First-principles data

Cs4K2Co2O5 [C2/m] | PBE+U | magnetization M 0.00 Bohr magnetons per atom
Fe2ReO6 [P42/mnm] | PBE+U | magnetization M 0.00 Bohr magnetons per atom
FeNi7 [Cmmm], -1.2% uniaxial strain along [001] | DFT (PBEsol) | magnetization M 0.86 Bohr magnetons per atom
monoclinic NiCrAs2Se6 [C2] | rev-vdW-DF2 | magnetization M 0.20 Bohr magnetons per atom